Computed values

Within GGA-PBEsol, the band of the bend of CH bonded to three C (mixed with the umbrella of CH3 bonded to Si; 7 modes per cell) at the reacting site after the step C-H* + SiMe3(NMe2) → C-SiMe3* + HNMe2 on (111)-oriented diamond with hydrogen termination (one H per topmost C) (in-plane cell area of 0.9 nm²) (remark: not checked against measurements; the product may have lower forms; rough, from few k-points) is found to have an integrated IR absorption intensity per cell, summed over both in-plane polarisations of 26 km/mol.

HfCl4 adsorbed on SiOCH, modeled as methylated amorphous SiO$_{2}$ with 2.8 Si-CH$_{3}$ and 1.4 OH per nm² (1.45 nm² periodic slab, gas held at 10 Pa) was studied in transition-state theory on optB88-vdW//r²SCAN+rVV10 (remark: not checked against measurements; one patch of a glass that a learned potential made; the slab may have a lower form), where its log10 θ$_{eq}$ of the intact molecule at 250 °C, neglecting reactions equals -3.8.

RuCl_ads → Ru_ads + Cl_ads on the (0001) surface of ruthenium was studied in rev-vdW-DF2 (remark: this method missed its lab check), where its reaction barrier measured from the adsorbed reactant equals 0.43 eV.

Within r²SCAN-D4//PBE0-D3(BJ), the gas-phase reaction Ir(C5Me5)(cod) + NH3 → Ir(NH2)(cod) + C5Me5H (cod: 1,5-cyclooctadiene) (remark: not checked against measurements; a species has a lower, rearranged form) is found to have a reaction enthalpy at 298 K of 221.4 kJ/mol.

Cu on Al's site in YAl3N4 (Cm) (an ordered alloy, on the 2a site with 4 N neighbours at a mean 1.96 Å) was studied in G0W0@r²SCAN + r²SCAN relaxation energies (remark: less sure for a partly filled d or f shell; a charge may not be stable; an unsure finite-size correction; the carriers may be the host's own; the host's gap may be too narrow; not converged with the cell's size; not checked against measurements), where its E(+3/+4) - E$_{VBM}$ equals 0.15 eV.

Within scalar-relativistic r²SCAN, an isolated pair of neutral Sb and Pb atoms (lowest electronic state found, relative to the separate atoms) (remark: not checked against measurements; lacks spin-orbit coupling, which matters here) is found to have an interatomic potential at 1.2 Å of 150.4 eV, an interatomic potential at 1.3 Å of 97.60 eV, an interatomic potential at 1.4 Å of 63.72 eV, an interatomic potential at 1.5 Å of 41.63 eV, an interatomic potential at 1.6 Å of 27.00 eV and an interatomic potential at 1.8 Å of 10.53 eV.

Within PBE0-D3(BJ), the gas-phase reaction Rh(C5Me5)(chd) → Rh(chd) + C5Me5 (chd: 1,3-cyclohexadiene) (remark: not checked against measurements; a structure keeps a stray imaginary mode) is found to have a bond-breaking enthalpy at 298 K of 426.7 kJ/mol and an entropy of reaction at 298 K and 1 bar of 234 J/(mol K).

Within HSE06 hybrid DFT, O-deficient orthorhombic Pca2_1 HfO$_{2}$ with uncompensated vacancies on 1.56% of the O sites (Hf$_{32}$O$_{63}$ periodic cell, no epitaxial constraint, relaxed lattice) (remark: not checked against measurements) is found to have a Hill average of the bulk modulus, K$_{H}$ of 219 GPa and a VRH shear modulus of 118 GPa.

Within transition-state theory on rev-vdW-DF2//r²SCAN+rVV10, the reaction C6H6N* + H2O → aniline + OH* at a full inhibitor layer of aniline (bound by aniline → C6H6N* + ½ H2; 2.0 per nm²) on bare W(110) (1.48 nm² cell, gas at 10 Pa) (remark: r2SCAN+rVV10 missed its lab check on layers' densities and losses) is found to have a −k$_{B}$ d ln k$_{des}$/d(1/T) of the gaseous product at 250 °C of 2.49 eV and a log10[k$_{des}$(product) (s⁻¹)] at 250 °C of -3.9.

Within DD-PBE0, an interstitial O2 molecule in amorphous In-Ga oxide (In:Ga = 1:2) (remark: a learned potential made the glass; not checked against measurements, and a related check on crystals missed) is found to have a SD of ε(0/-2) over sites next to voids of 0.21 eV, a SD of ε(0/-1) over sites next to voids of 0.35 eV and a SD of ε(-1/-2) over sites next to voids of 0.18 eV.

Within PBE0-D3(BJ)//ωB97X-D3(BJ), the gas-phase dissociation In(allyl)3 → In(allyl)2 + allyl (remark: not checked against measurements) is found to have a bond cleavage energy at 0 K of 1.73 eV.

Within r²SCAN-D4//ωB97X-D3(BJ), the gas-phase dissociative electron attachment e⁻ + SnMe2(vinyl) → SnMe2⁻ + C2H3 (remark: not checked against measurements) is found to have an E$_{th}$ (thermochemical, 0 K) of 1.08 eV.

CH2 adsorbed on Si-terminated HfSi(210) (axes b < c < a) was studied in r²SCAN+rVV10//rev-vdW-DF2 (remark: the same calculation in rev-vdW-DF2 missed its lab check), where its E$_{form}$ using CH$_{4}$ gas and H$_{2}$ gas as references equals 0.60 eV.

Within r2SCAN meta-GGA, N substituting for C at the 90° C-core basal Shockley partial in SiC (P6$_{3}$mc) (4H polytype, Burgers vector 1/3⟨1-100⟩, line along ⟨11-20⟩, glide plane (0001), core structure: glide set, with the double-period reconstruction, one defect per 12.3 Å of line) is found to have a shortest bond length of N at the dislocation core in the +1 charge state of 1.82 Å, a Löwdin charge on N at the dislocation core in charge state +1 of -0.89 e, a core-centre distance of the minimum-energy site, charge +1 of 3.2 Å and an excess Voronoi volume, in the undecorated dislocation core, of the lowest-energy site for defect charge +1 of -7.0 %.

Y-doped m-ZrO$_{2}$ (P21/c), 6.25 cat% Y, with 1.56% compensating O vacancies (lattice-matched to the polar phase's (001) plane under +3% biaxial strain, own minimum-energy orientation, cation disorder from a single Zr$_{30}$Y$_{2}$O$_{63}$ SQS) was studied in GGA-PBEsol (remark: not checked against measurements), where its total energy difference with respect to the Pca2_1 ferroelectric film equals -104.8 meV per formula unit.

Within HSE06 on r²SCAN+rVV10 geometries, antipolar orthorhombic (Pbca) Hf0.5Zr0.5O2 with Al on 12.5% of the cation sites and compensating vacancies on 3.12% of the O sites (stress-free, one quasi-random Hf14Zr14Al4O62 cell) (remark: not checked against measurements; the polar phase is strongly distorted; a more distorted form of the stress-free polar phase is lower) is found to have an offset of the highest occupied level from that of the polar Pca2_1 phase, aligned at the anions of 0.08 eV and a conduction-band-minimum shift from the polar Pca21 phase's value, anion-aligned of 0.52 eV.

adsorbed NF$_{3}$ on a hydroxylated rutile SnO$_{2}$(110) slab with 4.7 terminal OH and 4.7 bridging OH per square nanometre (coverage 0.78 × 10¹⁴ cm⁻², molecular state) was studied in r²SCAN+rVV10 (remark: not checked against measurements; depends on the slab's thickness), where its adsorbate binding energy E$_{b}$ (more negative = stronger binding) equals -0.27 eV.

Within r2SCAN meta-GGA, an O atom (bonded to 2 In and 1 Zn; 3.37 Å from the defect) at an O vacancy holding two H (charge +2; as one H on metal and a hydroxyl; the missing O was bonded to 4 In; nearest metals In at 2.0 Å, In at 2.3 Å, In at 2.4 Å, In at 2.7 Å and In at 3.6 Å) in non-crystalline In–Ga–Zn oxide with [In]:[Ga]:[Zn] = 2:1:1 (remark: such values missed their lab check; a learned potential made the glass; the sign means little, as η is near 1) is found to have an electric quadrupole coupling constant C_Q of the O-17 nucleus of 3.47 MHz and a η$_{Q}$ of 0.99.

Within r²SCAN with half a core hole, an O atom (neighbours Ga at 1.80 Å (which has 4 O), Ga at 1.85 Å (4 O), Zn at 2.06 Å (4 O); 3.22 Å from the defect) at an O vacancy (charge +2; the missing O was bonded to 2 Ga and 1 Zn; nearest metals Ga at 1.8 Å, Zn at 2.0 Å, Ga at 2.7 Å, Zn at 3.0 Å and Zn at 3.5 Å) in amorphous In-Ga-Zn oxide (In:Ga:Zn = 1:3:6) (1 eV broadening, energy scale calibrated to ZnO's measured peak) (remark: such values missed their lab check; a learned potential made the glass; includes a lasting rearrangement of the glass) is found to have a photon energy at which the O K-edge absorption cross section first reaches 0.25 Mb of 532.61 eV, an absorption-weighted mean photon energy ⟨E⟩ at the O K edge from 528 to 548 eV of 539.02 eV, an O K-edge XAS peak position (1st of 2 peaks) of 536.6 eV and a photon energy of O K-edge absorption peak 2 of 2 of 540.6 eV.

Within r2SCAN meta-GGA, Si$_{3}$N$_{4}$ (P6$_{3}$/m) (β-Si$_{3}$N$_{4}$ structure, uniaxial tensile stress along [2$\bar{1}$$\bar{1}$0]) is found to have a volumetric strain at a tensile strain of 1% of 0.5 %, a volumetric strain at a tensile strain of 2.5% of 1.2 %, a volumetric strain at a tensile strain of 5% of 2.3 %, a volumetric strain at a tensile strain of 7.5% of 3.5 %, a volumetric strain at a tensile strain of 10% of 4.7 % and a volumetric strain at a tensile strain of 12.5% of 6.0 %.

the splitting of the Zr–N bond of ZrF$_{3}$-NHZr(OH)$_{3}$ (a molecular model of the oxidised surface of zirconium nitride) on reaction with HCl in water (reactants plus 3 explicit H2O, preformed etchant complex conc. 1 M, incoming group attaches to the metal first) was studied in ωB97M-V/SMD//B3LYP-D4 (remark: this method missed its lab check; the metal has fewer neighbors than in many solids, so may react far more easily than its film; the metal may hold too few waters; ωB97M-V's barriers on metals are below measured ones; forms with a further bridge, which can be much lower, were left out), where its free energy of activation ΔG$_{act}$ (25 °C, max. rise from reactants or any prior minimum) equals 63.2 kJ/mol and its log10 of the reaction rate per bond in 1/s from the Eyring equation at 25 °C with the preassociated etchant complex at 1 M equals 1.7.

Within ωB97M-V//ωB97X-D3(BJ), electron-impact cracking of ClF$_{3}$ gas to ClF$_{2}$⁺ + F + 2e⁻ (remark: not checked against measurements) is found to have an E$_{th}$ (thermochemical, 0 K) of 12.70 eV.

Within PBEsol on r²SCAN geometries, the $\mathrm{Zn_{Ta}}$ defect in TaSi$_{2}$ (P6$_{2}$22) (Δμ$_{i}$ ≤ 0 and vacancy E$_{f}$ ≥ 0 as the only bounds on the rich limits, no limits from other compounds) (remark: not checked against measurements) is found to have a Zn impurity formation energy in the Ta-rich limit, referenced to bulk Zn of 3.59 eV and a Zn impurity formation energy in the Si-rich limit, referenced to bulk Zn of 1.84 eV.

Within harmonic transition-state theory on optB88-vdW//rev-vdW-DF2, Ir(PF$_{3}$)$_{2}$* dissociation into Ir(PF$_{3}$)* and PF$_{3}$* on Ir(111) (remark: the same calculation in rev-vdW-DF2 missed its lab check on barriers; the saddle has no imaginary mode on a rigid slab) is found to have a log10 of the forward rate constant in s⁻¹ at 200 °C of 7.3, a log10 of the forward rate constant in s⁻¹ at 300 °C of 8.2, a log10 of the forward rate constant in s⁻¹ at 400 °C of 8.8 and a log10(k$_{rev}$/s⁻¹) at 300 °C, per site at unit coverages of 8.6.

Within HSE06 on r²SCAN geometries, an In atom (neighbours O at 2.09, 2.15, 2.33 and 2.44 Å; nearest metal Ga at 2.85 Å; 3.11 Å from the defect) with the most spin in its sphere at an O vacancy holding one H (charge 0; as H on metal; the missing O was bonded to 3 Ga; nearest metals Ga at 1.7 Å, Ga at 1.9 Å, Ga at 2.2 Å, In at 3.1 Å and Ga at 3.4 Å) in amorphous indium gallium oxide with an atomic In:Ga ratio of 1:5 (remark: a learned potential made the glass; this form is never the stable one in HSE06) is found to have an atomic s spin population ρ$_{s}$ in the PAW sphere of 0.233 electrons, an on-site p spin magnetisation within the PAW radius of 0.070 electrons and a d-orbital spin population in the atom's PAW sphere of 0.004 electrons.

Mo (Im$\bar{3}$m) ((100) biaxial tension, equal in-plane strains, zero out-of-plane normal stress) was studied in r2SCAN meta-GGA, where its energy relative to the unstrained crystal at 0.8% in-plane biaxial strain equals 3.3 meV atom⁻¹, its energy relative to the unstrained crystal at 2% in-plane biaxial strain equals 20.4 meV atom⁻¹, its energy relative to the unstrained crystal at 4% in-plane biaxial strain equals 78.4 meV atom⁻¹, its energy relative to the unstrained crystal at 6% in-plane biaxial strain equals 167.7 meV atom⁻¹, its energy relative to the unstrained crystal at 8% in-plane biaxial strain equals 280.5 meV atom⁻¹ and its energy relative to the unstrained crystal at 8.5% in-plane biaxial strain equals 312.8 meV atom⁻¹.

Within optB88-vdW//r²SCAN+rVV10, the reaction SiH3Cl → SiH3* + Cl* on amorphous Al$_{2}$O$_{3}$ with 7.2 OH/nm² (A = 1.11 nm² per cell) (remark: r2SCAN+rVV10 missed its lab check on barriers; a lower path may exist; includes a surface proton's move; one patch of a glass that a learned potential made; the slab has a lower form) is found to have a transition-state energy relative to the adsorbed state of 1.24 eV.

Within LAK on r²SCAN geometries, a Ga atom (bonded to 4 O; 2.80 Å from the defect) at interstitial H (charge -1; as a hydroxyl; nearest metals Ga at 2.5 Å, Ga at 2.6 Å, Zn at 2.6 Å, Ga at 2.8 Å and Zn at 2.9 Å) in amorphous InGaZnO$_{4}$ quenched at 270 K/ps (remark: such values missed their lab check; a learned potential made the glass; it may ionize in a larger cell; metals trap two of the electrons, and in HSE06 such forms are almost never as stable as charge +1) is found to have a quadrupole interaction constant C_Q of the ⁷¹Ga nucleus of -18.0 MHz.

hydrogen interstitial defect in amorphous In-Ga-Zn oxide of metal composition In:Ga:Zn = 2:3:1 (q = -1, O–H configuration, O bonds to Zn/Ga/In of 2.01/2.16/2.31 Å, second-shortest H–O distance 2.56 Å) was studied in r2SCAN meta-GGA (remark: a learned potential made the glass; this method's wavenumbers just missed their lab check), where its O-H stretching mode frequency (harmonic) equals 3657 cm⁻¹, its O–H bond length equals 0.967 Å and its Bader charge of H equals 0.52 e.

The band of the symmetric C-H stretch of CH3 bonded to C (one mode per cell) at the reacting site after the step Si-H* + Si(nPr)(OMe)3 → Si-Si(nPr)(OMe)2* + MeOH on H-saturated Si(100)-2×1 (two H per dimer, one on each Si) (in-plane cell area of 1.2 nm²) was studied in r²SCAN+rVV10 (remark: the product may have lower forms), where its vibrational frequency in the harmonic approximation equals 3010 cm⁻¹, its Morse-estimated fundamental ν$_{01}$ equals 2881 cm⁻¹ and its ω$_{harm}$ (D in place of H) equals 2162 cm⁻¹.

Within r²SCAN+rVV10, rearranged fluorinated m-HfO$_{2}$($\bar{1}$11) with surface F, after 0.8 O/nm² are each replaced by 2 F (surface area of 1.31 nm² per cell) (remark: a rebuilt layer, which a real surface needn't reach) is found to have a vacuum potential energy step change from the unmodified surface, relative to the deep-slab potential of 0.46 eV.

Within harmonic transition-state theory on r²SCAN+rVV10//rev-vdW-DF2, *CHC(CF$_{3}$)O → *CC(CF$_{3}$)O + *H over Rh(111) (remark: the same calculation in rev-vdW-DF2 missed its lab check on barriers; the slab's lower magnetic state isn't used) is found to have a log10 of the forward rate constant in s⁻¹ at 200 °C of 8.7, a log10 of the forward rate constant in s⁻¹ at 300 °C of 9.4, a log10 of the forward rate constant in s⁻¹ at 400 °C of 10.0 and a log10(k$_{rev}$/s⁻¹) at 300 °C, per site at unit coverages of 7.8.